{"compound": "CuHg3O4", "space_group": "P2_1/c", "method": "r²SCAN+U", "formation energy [eV per atom]": -0.5}
{"compound": "Ba2CsIr", "space_group": "Cmcm", "method": "r2SCAN", "vF (rms) [10⁵ m/s]": 3.25, "plasma frequency ωp along a [eV]": 2.25, "ωp,b [eV]": 1.68, "ωp,c [eV]": 2.33}
{"compound": "CaMgO4Zn2", "space_group": "Cmmm", "method": "r2SCAN", "formation energy [eV per atom]": -2.3}
{"compound": "Ti2V2W2Zn", "space_group": "I4/mmm", "method": "LDA", "net spin moment [μB per atom]": 0.0}